{"compound": "HfSnS2Te2", "space_group": "P3m1", "system": "+0.5% biaxial strain in the (0001) plane", "method": "optB88-vdW", "electronic DOS in a window of about ±0.2 eV centered on the Fermi energy [states/eV per atom]": 0.260}
{"compound": "hexagonal close-packed Ir", "method": "r2SCAN+rVV10", "electronic DOS in a window of about ±0.2 eV centered on the Fermi energy [states/eV per atom]": 1.153, "energy relative to fcc [meV atom⁻¹]": 94.04}
{"compound": "3R-NbS2", "method": "GFN1-xTB (tight binding)", "electronic DOS in a window of about ±0.2 eV centered on the Fermi energy [states/eV per atom]": 1.405, "avg. Fermi velocity vF [10⁵ m/s]": 1.154}
{"compound": "Ba2CuTeO6", "space_group": "I4/mmm", "system": "+3% biaxial strain in the (110) plane, other dimensions held", "method": "PBEsol", "remark": "doubtful", "electronic DOS in a window of about ±0.2 eV centered on the Fermi energy [states/eV per atom]": 0.234, "spin polarization near the Fermi level [%]": -50.94, "strain energy per atom [meV atom⁻¹]": 15.73}
{"compound": "Pt4GeV", "space_group": "P-6m2, No. 187", "system": "+1.2% equibiaxial strain in (0001)", "method": "AM05", "electronic DOS in a window of about ±0.2 eV centered on the Fermi energy [states/eV per atom]": 0.935, "spin polarization near the Fermi level [%]": 23.20, "largest single-site spin moment (m_max) [μ_B]": 0.821, "strain energy per atom [meV atom⁻¹]": 5.404, "avg. in-plane stress (+ = tension) [GPa]": 4.977}
{"compound": "AuBi2", "space_group": "Fm-3m", "method": "PBEsol", "electronic DOS in a window of about ±0.2 eV centered on the Fermi energy [states/eV per atom]": 0.273, "avg. Fermi velocity vF [10⁵ m/s]": 12.53}
{"compound": "AuCuIn8", "space_group": "C222, No. 21", "method": "PBEsol", "remark": "doubtful", "electronic DOS in a window of about ±0.2 eV centered on the Fermi energy [states/eV per atom]": 0.367}
{"compound": "NbNi3", "space_group": "Pmmn, No. 59", "system": "-1.2% equibiaxial strain in (010)", "method": "PBEsol", "electronic DOS in a window of about ±0.2 eV centered on the Fermi energy [states/eV per atom]": 0.656, "strain energy per atom [meV atom⁻¹]": 5.090, "avg. in-plane stress (+ = tension) [GPa]": -5.265}
{"compound": "NaLaRu2O6", "space_group": "I-42m, No. 121", "method": "PBE", "electronic DOS in a window of about ±0.2 eV centered on the Fermi energy [states/eV per atom]": 0.527, "spin polarization near the Fermi level [%]": -34.37}
{"compound": "B2 ZrRu", "space_group": "Pm-3m, No. 221", "system": "pressurized to 6 GPa", "method": "PBE", "electronic DOS in a window of about ±0.2 eV centered on the Fermi energy [states/eV per atom]": 0.304, "avg. Fermi velocity vF [10⁵ m/s]": 6.276, "free-carrier plasma energy averaged over all directions [eV]": 4.940, "direction-averaged ρλ [10⁻¹⁶ Ω m²]": 15.83}
{"compound": "NbZrS2Te2", "system": "ultrathin sheet, in-plane εxx = εyy = -2.4%", "method": "LDA", "electronic DOS in a window of about ±0.2 eV centered on the Fermi energy [states/eV per atom]": 0.590}
{"compound": "κ-Fe3AlC", "space_group": "Pm-3m, No. 221", "method": "rev-vdW-DF2", "electronic DOS in a window of about ±0.2 eV centered on the Fermi energy [states/eV per atom]": 1.003, "spin polarization near the Fermi level [%]": -53.72, "largest single-site spin moment (m_max) [μ_B]": 1.065}
{"compound": "NiZnSn8", "space_group": "C222", "system": "+0.75% biaxial strain in the (100) plane", "method": "LDA", "electronic DOS in a window of about ±0.2 eV centered on the Fermi energy [states/eV per atom]": 0.489}
{"compound": "Sb2B3N5", "space_group": "R3m, No. 160", "system": "pressurized to 2.5 GPa", "method": "PBE", "electronic DOS in a window of about ±0.2 eV centered on the Fermi energy [states/eV per atom]": 0.255}
{"compound": "Ba2TiTaO6", "space_group": "P4/mmm, No. 123", "system": "pressurized to 12 GPa", "method": "LAK", "electronic DOS in a window of about ±0.2 eV centered on the Fermi energy [states/eV per atom]": 0.201}
{"compound": "LaRhSn3", "space_group": "I4mm", "method": "rSCAN", "electronic DOS in a window of about ±0.2 eV centered on the Fermi energy [states/eV per atom]": 0.343}
{"compound": "ReWS2Se2", "system": "sheet, on the lattice of NbWS2Se2", "method": "PBE", "electronic DOS in a window of about ±0.2 eV centered on the Fermi energy [states/eV per atom]": 0.480, "spin polarization near the Fermi level [%]": 3.04, "largest single-site spin moment (m_max) [μ_B]": 0.072}
{"compound": "NbSbI", "space_group": "P-6m2, No. 187", "method": "PW91", "electronic DOS in a window of about ±0.2 eV centered on the Fermi energy [states/eV per atom]": 0.623}
{"compound": "CsGaOSe", "space_group": "Pmm2, No. 25", "system": "pressurized to 1 GPa", "method": "PBEsol", "electronic DOS in a window of about ±0.2 eV centered on the Fermi energy [states/eV per atom]": 0.217, "avg. Fermi velocity vF [10⁵ m/s]": 3.414}
{"compound": "IrPtS2Te2", "space_group": "Cm, No. 8", "system": "(001) biaxial strain, ε∥ = +1.5%, ε⊥ = 0", "method": "LDA", "electronic DOS in a window of about ±0.2 eV centered on the Fermi energy [states/eV per atom]": 0.288, "strain energy per atom [meV atom⁻¹]": 5.401, "avg. in-plane stress (+ = tension) [GPa]": 2.757}
{"compound": "TeMoO6", "space_group": "P4/mmm, No. 123", "method": "LAK", "remark": "doubtful", "electronic DOS in a window of about ±0.2 eV centered on the Fermi energy [states/eV per atom]": 0.025}
{"compound": "NiSc", "space_group": "Pm-3m, No. 221", "system": "(001) biaxial strain, ε∥ = +3%, ε⊥ = 0", "method": "LDA", "remark": "doubtful: the k-mesh, or the interpolation on it, may be too coarse", "electronic DOS in a window of about ±0.2 eV centered on the Fermi energy [states/eV per atom]": 0.661}
{"compound": "SnGe3", "space_group": "P-4m2", "method": "PW91", "electronic DOS in a window of about ±0.2 eV centered on the Fermi energy [states/eV per atom]": 0.071}
{"compound": "WVS3Se", "space_group": "P3m1, No. 156", "system": "+1.6% equibiaxial strain in (0001)", "method": "vdW-DF-cx", "electronic DOS in a window of about ±0.2 eV centered on the Fermi energy [states/eV per atom]": 0.299, "spin polarization near the Fermi level [%]": -36.85, "largest single-site spin moment (m_max) [μ_B]": 0.753}